DFT results

hexagonal TiRhAl2 intermetallic (P-6m2) was studied in PET-OMAD-S (machine-learned potential), where its volume equals 14.9 Å3/atom.
Within DFT-r2SCAN, AlB2-type VB2 (-1.5% axial strain in the [0001] direction) is found to have a min. optical phonon freq. at Γ (imag. as negative) of 491.6 1/cm.